We ran SevenNet-l3i5 (machine-learned potential) on the (1 1 0) surface of orthorhombic VPd (Pnma, #62) (thickness t = 3.9 Å) and found that its γ_surf is 1.6 J m⁻². When the (1 0 0) surface of tetragonal Sn4PSe3 (I4/mmm, #139) (thickness t = 5.8 Å) is calculated with r2SCAN meta-GGA, the average nearest-neighbor distance is 2.695 Å, the geometric slab thickness excluding atomic radii is 3.053 Å and the minimum nearest-neighbour distance is 2.644 Å. We ran PET-OMat-S (machine-learned potential) on tetragonal Sr4Rh2Au2CN (I4/mmm, #139) and found that its average volume per atom is 23 Å^3/atom. We ran r2SCAN meta-GGA on the (1 0 0) surface of tetragonal Rb2CaCl2I2 (I4/mmm, #139) (thickness t = 5.3 Å) and found that its E_vac − E_VBM is 6.0 eV. When a neutral missing As atom (v_As) in triclinic Ba2HgAsSb (P-1, #2) (simulation box of 30 atoms) is calculated with HSE06 hybrid DFT, the computed width of the largest electronic gap close to EF is 0.826 eV and the computed E_gap (HOMO-LUMO) is 0.000 eV. When Mg substituting for Al (site 3 of 3) in In2Ga2Al3N7 (Cm) (1 in 6) is calculated with rev-vdW-DF2 (remark: doubtful: it includes the strain energy of another functional's geometry), the ΔE_sub is 2.8 eV. We ran SCAN+rVV10 on a Pb atom occupying a Ga lattice site (Pb_Ga) in V2GaC MAX phase (1 out of 8) (remark: doubtful: it includes the strain energy of another functional's geometry) and found that its ΔE_sub is 1.6 eV. When a 2D sheet of orthorhombic NaH3O2 (Pbca, #61) (2-layer stack) is calculated with HISS, the computed direct gap Eg,dir is 6.554 eV. We ran HISS on the (1 0 0) surface of tetragonal NiSb2O6 (P4_2/mnm, #136) (thickness t = 4.7 Å) and found that its net magnetic moment μ is 0.2 μB/atom. We ran HSE06 hybrid DFT on the (11-20) surface of trigonal Nb2WMoC4 (P3m1, #156) (thickness t = 4.4 Å) and found that its DOS near EF (about ±0.2 eV) is 0.302 states/eV per atom. We ran HSE06 hybrid DFT on a Pb atom occupying a Ge lattice site (Pb_Ge) in hexagonal LaRh6Ge3As (P-6m2, #187) (1 out of 9) and found that its DOS near EF (about ±0.4 eV) is 0.263 states/eV per atom. We ran HSE06 hybrid DFT on trigonal Hg8N4ICl3 (P-3m1, #164) and found that its computed energy band gap is 1.9 eV. We ran r2SCAN meta-GGA on a Ni atom occupying an Al lattice site (Ni_Al) in tetragonal MgLa3Al2 (P4/mmm, #123) (1 out of 8) and found that its lattice parameter a is 3.817 Å, its lattice constant c is 11.80 Å, its average distance from the dopant site to its 8 nearest neighbors is 3.177 Å and its relative change in volume per atom is -1.257 %. When ScMn2C2 (Fddd) is calculated with HSE12s, the average volume per atom is 10 Å^3/atom. We ran PET-OMat-S (machine-learned potential) on monoclinic Zr2Mo3Ge4 (P2_1/c, #14) and found that its ΔEf is -0.5 eV/atom. We ran r2SCAN+rVV10 on a neutral B-on-Ga antisite (B_Ga) (3-fold site) in monoclinic GaB3N2P2 (Cm, #8) (32-atom host supercell, chemical potentials taken from the elemental phases) and found that its defect formation energy is 0.0 eV. We ran HSE06 hybrid DFT on the (001) surface of Y3Cu2Zn4 (C2/m) (15.1 Å film) (remark: doubtful: it includes the strain energy of another functional's geometry) and found that its γ_surf is 1.0 J m⁻². When HfAu (Pmma) is calculated with DFT-LDA, the computed energy band gap is 0.0 eV. We ran HSEsol on the (1 1 0) surface of cubic Fr2ScInCl6 (Fm-3m, #225) (thickness t = 15.4 Å) and found that its computed direct gap Eg,dir is 4.060 eV. We ran DFT (PBEsol) on the (11-20) surface of YNi2In (R-3m) (8.8 Å film) and found that its DOS near EF (about ±0.2 eV) is 0.745 states/eV per atom. When In6Al3GaP4As6 (Pm) is calculated with PBE0 (remark: doubtful: it includes the strain energy of another functional's geometry), the ΔH_mix relative to In3Ga2P2As3 (R3m) and In3Al2P2As3 (R3m) is -1.953 meV atom⁻¹. When orthorhombic LaAgGa2In (F222, #22) is calculated with r2SCAN meta-GGA, the DOS near EF (about ±0.4 eV) is 0.264 states/eV per atom. When MnFe2ZnN (P4/mmm) is calculated with optB86b-vdW+SOC, the DOS near EF (about ±0.4 eV) is 1.082 states/eV per atom, the maximum site-projected spin moment is 2.646 Bohr magnetons and the largest absolute orbital contribution to an atom's magnetic moment is 0.035 Bohr magnetons. When a neutral C interstitial (C_i) in tetragonal CeCr2CSi2 (P4/mmm, #123) (simulation box of 24 atoms) is calculated with r2SCAN meta-GGA (remark: doubtful: the cells may be in different spin or electronic states, so their differences needn't come from the stated change), the DOS near EF (about ±0.4 eV) is 0.802 states/eV per atom. We ran mBEEF on a neutral Pm interstitial in Pm2O3 (P-3m1) (30-atom cell, O-rich) (remark: doubtful: it includes the strain energy of another functional's geometry) and found that its defect formation energy is 15.0 eV. We ran r2SCAN+D3(BJ)-ATM on a neutral missing Ba atom (Va_Ba) in tetragonal BaVO2H (P4/mmm, #123) (30-atom host supercell, chemical potentials taken from the elemental phases) and found that its defect formation energy is 5.1 eV. When the (001) surface of PuAs (Fm-3m) (11.5 Å film) is calculated with r2SCAN meta-GGA, the work function Φ is 3.8 eV. When RuRh2Ga3 (P-3m1) is calculated with SOGGA11, the DOS near EF (about ±0.4 eV) is 0.258 states/eV per atom. We ran WC on monoclinic CdI3 (C2, #5) and found that its computed width of the largest electronic gap close to EF is 1.791 eV and its computed E_gap (HOMO-LUMO) is 1.791 eV. When Si substituting for P (site 2 of 2) in CsP2H3O6 (P-1) (1 in 4) is calculated with HSE06 hybrid DFT, the computed width of the largest electronic gap close to EF is 4.251 eV, the computed E_gap (HOMO-LUMO) is 2.207 eV, the total spin moment ms of the cell is 1 Bohr magnetons and the maximum site-projected spin moment is 0.110 Bohr magnetons. We ran r2SCAN+SOC on MgSc14Hf (P4/mmm) and found that its DOS near EF (about ±0.4 eV) is 1.602 states/eV per atom. When the (1 1 0) surface of tetragonal RuIrO4 (I4_1md, #109) (thickness t = 8.9 Å) is calculated with MACE-MPA-0 (machine-learned potential), the γ_surf is 1.6 J m⁻².